Relaxed structures from a DFT study of the gas-phase abstraction Co(acac)2 + CH3 → Co(CH3C(O)CHC(CH2)O)(acac) + CH4; acac: acetylacetonate

They can include metastable forms and fragments. Learned potentials proposed many of the starting structures.

The reactants' complex (11 C, 1 Co, 17 H and 4 O atoms, quintet), relaxed in ωB97X-D3(BJ):
33
pbc="F F F"
Co -0.068 -0.282 0.189
C -1.415 3.27 2.042
H -2.265 3.934 1.842
H -1.484 2.881 3.07
H -0.478 3.845 1.974
C -1.341 2.107 1.08
O -0.392 1.288 1.298
C -2.288 2.017 0.042
H -3.043 2.802 -0.012
C -2.341 1.01 -0.942
C -3.406 1.082 -2.012
H -2.913 1.181 -2.992
H -4.098 1.922 -1.867
H -3.968 0.136 -2.023
O -1.554 0.014 -1.034
C 0.588 -4.072 1.965
H -0.314 -4.573 1.584
H 0.384 -3.78 3.007
H 1.435 -4.77 1.939
C 0.834 -2.824 1.149
O -0.117 -1.98 1.153
C 2.057 -2.682 0.461
H 2.778 -3.495 0.554
C 2.426 -1.584 -0.337
C 3.777 -1.585 -1.014
H 3.629 -1.495 -2.102
H 4.36 -2.489 -0.797
H 4.339 -0.696 -0.688
O 1.715 -0.55 -0.558
C 0.8 2.352 -1.753
H 1.233 2.565 -0.775
H 1.132 1.47 -2.304
H -0.003 2.981 -2.142
